{"formula": "LaMoN3", "sg": "C2/c", "xc": "r2SCAN meta-GGA", "total magnetic moment per atom [μB per atom]": 0.00}
{"formula": "Ta(110) on top of NdRhO3(001)", "xc": "r²SCAN+rVV10", "shortest distance across the interface [angstrom]": 2.05, "interface dipole potential [eV]": 0.253}
{"formula": "La0.5Bi0.5Al0.5Sc0.5O3/Sr0.5Pb0.5Sn0.5Ti0.5O3, coherently strained to (001)-oriented K0.5Ag0.5NbO3", "xc": "a dielectric-dependent hybrid+SOC", "valence band offset ΔEv (positive if lower in Sr0.5Pb0.5Sn0.5Ti0.5O3) [eV]": -0.202, "computed energy gap of La0.5Bi0.5Al0.5Sc0.5O3 [eV]": 3.88, "computed energy gap of Sr0.5Pb0.5Sn0.5Ti0.5O3 [eV]": 3.84}
{"formula": "Ag3Sn(100) on top of YGa2(10-11)", "xc": "r²SCAN+rVV10", "ideal work of separation (W_sep) [J/m²]": 1.72, "shortest distance across the interface [angstrom]": 2.62, "ΔΦ (Ag3Sn relative to YGa2) [eV]": 0.451}
{"formula": "TiSi(110) on top of cubic GeTe(110)", "xc": "r²SCAN+rVV10", "shortest distance across the interface [angstrom]": 2.44, "interface dipole potential [eV]": -0.405}
{"formula": "Al(110) on a CdAs2(100) substrate, lattice match 3", "xc": "r²SCAN+rVV10 with HSE06 band edges", "remark": "this method failed a lab check: a barrier's change between two metals on one substrate", "electron Schottky barrier [eV]": 0.157, "hole Schottky barrier [eV]": 0.752}
{"formula": "P-3m1 Co2AlSi2(0001) on P63/m Si3N4(0001)", "xc": "r²SCAN+rVV10", "shortest distance across the interface [angstrom]": 1.78, "interface dipole potential [eV]": 0.0664}
{"formula": "Cmcm TaB(010) on P63/mmc Tc(0001), fit 4", "xc": "r²SCAN+rVV10", "ideal work of separation (W_sep) [J/m²]": 5.34, "shortest distance across the interface [angstrom]": 2.57}
{"formula": "L12 Cu3Au", "sg": "Pm-3m", "xc": "r2SCAN meta-GGA", "shear modulus [GPa]": 53, "Young modulus [GPa]": 142, "measured": "Cu3Au (fcc, Fm-3m): Young's modulus = 114.74 GPa (polycrystal)"}
{"formula": "Ni in Al at 800 K", "xc": "r2SCAN meta-GGA", "grain boundary segregation free energy [eV]": -0.639, "segregation energy at the most favorable site [eV]": -0.988, "misfit volume ΔV [Å3]": -9.05}
{"formula": "CaSnF6(01-12)/GaAs(110) stack", "xc": "r²SCAN+rVV10 with HSE06 band edges", "valence band offset ΔEv (positive if lower in GaAs) [eV]": -6.44, "conduction band offset ΔEc (positive if lower in GaAs) [eV]": 0.229}
{"formula": "CaS(100)/Na2O(111) stack", "xc": "r²SCAN+rVV10 with HSE06 band edges", "valence band offset ΔEv (positive if lower in Na2O) [eV]": 0.463, "conduction band offset ΔEc (positive if lower in Na2O) [eV]": 0.266}